At the r²SCAN level, Ag substituting for Ru in RuB2 [Pmmn] (1 in 16) shows a substitutional energy of 4.88 eV.